First-principles data

Q: What does ωB97M-V//ωB97X-D3(BJ) give for gaseous Si(NEt2)(OMe)2 (name: (diethylamido)dimethoxosilicon)?
A: The contribution of silicon 3p atomic orbitals to the molecular orbital holding the excess electron in the relaxed anion is 41 %, the contribution of silicon 3s atomic orbitals to the molecular orbital holding the excess electron in the relaxed anion is 27 %, the contribution of oxygen 2p atomic orbitals to the molecular orbital holding the excess electron in the relaxed anion is 17 %, the contribution of carbon 2p atomic orbitals to the molecular orbital holding the excess electron in the relaxed anion is 4 % and the rms radius of the anion orbital holding the extra electron after geometry relaxation is 1.8 Å.